{"formula": "polar Pca2₁ phase of HfO2 with 12.5 cat.% Ti", "case": "(001) film, 0% biaxial strain, one Hf28Ti4O64 SQS", "xc": "r2SCAN+rVV10", "mass density ρ [g/cm^3]": 9.907, "effective polar phonon frequency [cm-1]": 291}
{"formula": "monoclinic (P21/c) HfO2 with Cr on 6.25% of the cation sites and compensating vacancies on 1.56% of the O sites", "case": "stress-free, one quasi-random Hf30Cr2O63 cell", "xc": "r2SCAN+rVV10", "mass density ρ [g/cm^3]": 9.834, "effective polar phonon frequency [cm-1]": 346}
{"formula": "amorphous Rh20Si80", "case": "melt-quenched", "xc": "GGA-PBEsol", "remark": "a learned potential made the glass", "dens. [g/cm^3]": 4.42}
{"formula": "AlRu", "sg": "Pm-3m", "case": "randomly distributed Al_Ru substitutional defects, 6.1 defects per 100 lattice sites, i.e. 12% of the Ru sublattice", "xc": "GGA-PBEsol", "ρ_calc [g/cm^3]": 7.36, "volume dilatation referred to a perfect lattice of as many sites (uncertain by no less than 0.5 percentage points) [%]": 1.8}
{"formula": "wurtzite ZnO with 4.17% Sr on the cation sublattice", "case": "fully relaxed Zn46Sr2O48 supercell, one special quasi-random structure", "xc": "r2SCAN+rVV10", "mass density ρ [g/cm^3]": 5.707, "effective polar phonon frequency perpendicular to the c axis [cm-1]": 397, "effective polar phonon frequency along c [cm-1]": 372}
{"formula": "AlIr", "sg": "Pm-3m", "case": "randomly distributed Ir_Al substitutional defects, 6.1 defects per 100 lattice sites, i.e. 12% of the Al sublattice", "xc": "GGA-PBEsol", "remark": "a cell changed shape, which a film might not allow", "ρ_calc [g/cm^3]": 14.6, "volume dilatation referred to a perfect lattice of as many sites (uncertain by no less than 0.5 percentage points) [%]": 1.7}
{"formula": "polar o-Hf0.5Zr0.5O2 (Pca2_1) with a cation sublattice that is 6.25% W and 3.12% vacant, the vacancies compensating the W", "case": "fully relaxed Zr15Hf14W2O64 supercell, one special quasi-random structure", "xc": "r2SCAN+rVV10", "mass density ρ [g/cm^3]": 8.197, "effective polar phonon frequency [cm-1]": 303}
{"formula": "solid Zn(C14H24N)(C5Me5) (C14H24N has SMILES Cc1c(C)c(C)[c-](CCCN(C)C)c1C)", "case": "molecular solid, space group: P21/c, formula units per primitive cell: 4", "xc": "rev-vdW-DF2", "ρ_calc [g/cm^3]": 1.232, "length of the unique-axis lattice vector [Å]": 16.371}
{"formula": "TaN", "sg": "P-6m2", "case": "randomly placed O atoms on N sites, 5.9 per 100 lattice sites, or 12% of the N sites", "xc": "GGA-PBEsol", "ρ_calc [g/cm^3]": 15.2, "volume dilatation referred to a perfect lattice of as many sites (uncertain by no less than 0.5 percentage points) [%]": 0.3}
{"formula": "wurtzite Ga0.75Sc0.25N with La on 4.17% of the cation sites", "case": "stress-free, one quasi-random Ga34Sc12La2N48 cell", "xc": "r2SCAN+rVV10", "mass density ρ [g/cm^3]": 5.414, "effective polar phonon frequency perpendicular to the c axis [cm-1]": 517, "effective polar phonon frequency along c [cm-1]": 447}
{"formula": "polar Pca2₁ phase of Hf0.5Zr0.5O2 with 6.25 cat.% C", "case": "fully relaxed Hf15Zr15C2O64 supercell, one special quasi-random structure", "xc": "r2SCAN+rVV10", "mass density ρ [g/cm^3]": 7.885, "effective polar phonon frequency [cm-1]": 318}
{"formula": "a-W48Si12N40", "case": "amorphized by a melt-quench cycle", "xc": "GGA-PBEsol", "remark": "a learned potential made the glass", "dens. [g/cm^3]": 12.9}
{"formula": "monoclinic (P21/c) Hf0.5Zr0.5O2 with Y on 6.25% of the cation sites, Sc on 6.25% of the cation sites and compensating vacancies on 3.12% of the O sites", "case": "stress-free, one quasi-random Hf14Zr14Y2Sc2O62 cell", "xc": "r2SCAN+rVV10", "mass density ρ [g/cm^3]": 7.436, "effective polar phonon frequency [cm-1]": 344}
{"formula": "polar Pca2₁ phase of HfO2 with 3.12 cat.% La and 3.12 cat.% Nb", "case": "fully relaxed Hf30LaNbO64 supercell, one special quasi-random structure", "xc": "r2SCAN+rVV10", "mass density ρ [g/cm^3]": 10.259, "effective polar phonon frequency [cm-1]": 303}
{"formula": "Al3Ta", "sg": "I4/mmm", "case": "randomly distributed Al_Ta substitutional defects, DO22 structure, 6.2 defects/100 lattice sites = 25% of Ta positions", "xc": "GGA-PBEsol", "ρ_calc [g/cm^3]": 5.86, "volume dilatation referred to a perfect lattice of as many sites (uncertain by no less than 0.5 percentage points) [%]": 1.5}
{"formula": "solid Bi(Me)3", "case": "molecular solid, space group: P-1, formula units per primitive cell: 2", "xc": "rev-vdW-DF2", "ρ_calc [g/cm^3]": 2.973, "lowest zone-center optical phonon frequency [cm-1]": 24}
{"formula": "Ce-doped m-HfO2 (P21/c), 12.5 cat% Ce", "case": "polar-phase (111) in-plane lattice, ε∥ = +2%, this phase in its lowest-energy epitaxial orientation, single quasirandom Hf28Ce4O64 supercell", "xc": "r2SCAN+rVV10", "mass density ρ [g/cm^3]": 9.984, "effective polar phonon frequency [cm-1]": 320}
{"formula": "solid Ni(C12H28NP2Se2)2 (C12H28NP2Se2 has SMILES CC(C)P(=[Se])(N=P([Se-])(C(C)C)C(C)C)C(C)C)", "case": "molecular solid, space group: P-1, formula units per primitive cell: 2", "xc": "rev-vdW-DF2", "ρ_calc [g/cm^3]": 1.642}
{"formula": "monoclinic P21/c HfO2 with 3.12% cation-site Mn doping and 1.56% of O sites vacant for charge compensation", "case": "fully relaxed Hf31MnO63 supercell, one special quasi-random structure", "xc": "r2SCAN+rVV10", "mass density ρ [g/cm^3]": 9.988, "effective polar phonon frequency [cm-1]": 345}
{"formula": "wurtzite ZnO with 16.7% Ca on the cation sublattice", "case": "fully relaxed Zn40Ca8O48 supercell, one special quasi-random structure", "xc": "r2SCAN+rVV10", "mass density ρ [g/cm^3]": 5.154, "effective polar phonon frequency perpendicular to the c axis [cm-1]": 401, "effective polar phonon frequency along c [cm-1]": 353}
{"formula": "solid Zr(C9H18N2O)2 (C9H18N2O has SMILES CC1(C)C[N-]CCOCC[N-]C1)", "case": "molecular solid, space group: P21/c, formula units per primitive cell: 4", "xc": "rev-vdW-DF2", "ρ_calc [g/cm^3]": 1.473, "length of the unique-axis lattice vector [Å]": 11.225}
{"formula": "wurtzite AlN with 25% Sc on the cation sublattice, the Sc atoms occupying only every other basal plane", "case": "variable-cell relaxation to zero stress, Al36Sc12N48 supercell", "xc": "r2SCAN+rVV10", "mass density ρ [g/cm^3]": 3.349, "effective polar phonon frequency perpendicular to the c axis [cm-1]": 624, "effective polar phonon frequency along c [cm-1]": 549}
{"formula": "polar orthorhombic (Pca21) HfO2 with Ta on 12.5% of the cation sites and N on 6.25% of the anion sites", "case": "stress-free, one quasi-random Hf28Ta4O60N4 cell", "xc": "r2SCAN+rVV10", "mass density ρ [g/cm^3]": 10.637, "effective polar phonon frequency [cm-1]": 313}
{"formula": "polar orthorhombic HfO2 (space group 29) with cation-site Sr at 6.25% and compensating O vacancies on 3.12% of the O sublattice", "case": "(001) film, -2% biaxial strain, one Hf30Sr2O62 SQS", "xc": "r2SCAN+rVV10", "mass density ρ [g/cm^3]": 10.341, "effective polar phonon frequency [cm-1]": 317}